Computed values

elementary step CH<sub>3</sub>C(O)<sub>2</sub>CHC(O)O* + * → CH<sub>3</sub>C(O)<sub>2</sub>CC(O)O* + H* on Rh(100) by rev-vdW-DF2 (remark: not checked against measurements) => Δ<sub>r</sub>E for separately adsorbed species 0.12 eV
monoclinic ZrO2 (space group P21/c), interstitial N, net spin 0 μB at charge +5 and 1 μB at charge +4, in a metastable form at charge +5 by r2SCAN (remark: one charge is never the lowest (negative U); an unsure charge correction; one charge would lose its carrier to a band) => total mass-weighted distortion ΔQ (+5/+4) 2.33 amu^½ Å, largest single-atom relaxation between charge states +5 and +4 0.29 angstrom
fluorinated (-111) facet of m-ZrO<sub>2</sub> carrying 18.0 F per square nanometre, reaction Zr(CH3CN)* + CH3CN(g) → Zr(CH3CN)2* at a top Zr atom (originally bonded to 6 F; already out on the surface, 6.4 Å from its lattice site), in a rebuilt form of the surface, 1.33 nm² cell by RPBE//r²SCAN+rVV10 (remark: not checked against measurements; a state may be metastable; includes a rearrangement of the surface; the surface has many rebuilt forms, and lower ones may exist; the surface is metastable, as it has a lower form) => reaction energy of the ligand's uptake -0.26 eV
reaction Al(CH3CH(CH2)CH3)3* → Al(CH3CH(CH2)CH3)2* + CH3CH(CH2)CH3* on Al/Ni-terminated NiAl(110) precovered with 2.4 Me-amd per nm², 1.64 nm² cell, Me-amd: N,N'-dimethylacetamidinate by optB88-vdW//rev-vdW-DF2 (remark: the same calculation in rev-vdW-DF2 missed its lab check on clean surfaces' barriers; the layer rearranges into a higher form than its reference, and a lower one may exist; it binds differently on the clean surface) => transition-state energy relative to that on the clean surface, both referenced to the gas phase 1.00 eV
a Si vacancy near the interface of Al2O3 on 4H-SiC(0001), 5.9 Å into the 4H-SiC from interface 1, the Si face, (0001), of 4H-SiC against Al2O3, at a site bonded to 4 C by HSE06 (remark: one site in one model) => net spin polarization N↑ − N↓ in charge state -2 2 Bohr magnetons, d<sub>min</sub>(C–C) across the vacancy, q = -2 3.34 angstrom, largest atomic Hirshfeld spin population, on C, charge state -2 0.54 Bohr magnetons
RhSi (rhodium silicide) (space group Pnma), chlorine trapped by the rhodium vacancy by r²SCAN+rVV10 on rescaled r²SCAN geometries (remark: not checked against measurements) => common logarithm of the vacancy content per matrix atom that puts half of the Cl in Cl–vacancy complexes at 100 °C -52.0, common logarithm of the vacancy content per matrix atom that puts half of the Cl in Cl–vacancy complexes at 400 °C -28.8, common logarithm of the vacancy content per matrix atom that puts half of the Cl in Cl–vacancy complexes at 800 °C -18.1
GaN (gallium(III) nitride), Ca–Li complex (Ca<sub>Ga</sub>–Li<sub>i</sub>), charge +1, spin 1/2, about Cs symmetry, nucleus: Li with 3 N at 1.95 to 2.01 Å, 5 Ga at 2.34 to 2.47 Å and 1 Ca at 2.47 Å, part of the defect, 4.57 Å from the atom with the most spin by PBEsol on HSE06 geometries => ⁷Li isotropic hyperfine coupling constant -0.28 MHz, ⁷Li dipolar hyperfine coupling T (A∥ = a<sub>iso</sub> + 2T) 0.24 MHz, ⁷Li quadrupolar coupling constant C<sub>Q</sub> -0.16 MHz, local spin population from Voronoi analysis -0.001 electrons
hydrogen-passivated Si<sub>0.5</sub>Ge<sub>0.5</sub>(100)-2×1 surface with a single H bonded to every dimer atom, etch step (*Ge)(*Si)SiF2 + HF(g) + H2O(g) → (*Ge)SiF3 + *SiH + H2O(g) (HF breaking the Si-Si back bond, with H2O as the proton's relay; once the site has reacted with 1 HF), at the Si that starts bonded to F at 1.60, F at 1.61, Si at 2.35 and Ge at 2.39 Å, whose 2.35 Å bond breaks, 1.22 nm² cell by r²SCAN+rVV10 (remark: this method missed its lab check on barriers; a lower path may exist; one random arrangement of the alloy) => reaction barrier measured from the adsorbed initial state 1.19 eV, saddle-point energy relative to the separated-reactant asymptote 0.32 eV, E<sub>a</sub>,rev (from adsorbed products) 1.77 eV